| Crystal | System | Theory | Remark | Result |
|---|---|---|---|---|
| α-cristobalite SiO2(101) with a single-silanol density of 4.9 nm⁻² | band of the O-H stretch of OH bonded to Hf and Si (one mode per cell) at the reacting site before the step Hf-O-H* + AlMe3 → Hf-O-AlMe2* + CH4 (earlier: HfCl4 binds at O-H and loses Cl as HCl, then H2O replaces the grafted group's Cl with OH, releasing HCl (three times)), 1.6 nm² surface cell | DFT (PBEsol) | - | average length of the stretching bonds 0.982 angstrom |
| bare NiSi(010), in the setting Pnma, whose b is the shortest axis | surface Ni atom (bonded to H and 4 Si, and to C and B of the adsorbate; 0.2 Å above the adsorbate-free surface's top heavy atom) beside intact adsorbed BMe3, coverage 0.89 per nm² | PBEsol ΔSCF on r2SCAN+rVV10 geometries | its lab check passed, but had no case like this; the thin slab distorts; the surface is metastable, as it has a lower form | Ni 2p3/2 BE shift from the substrate signal -0.55 eV |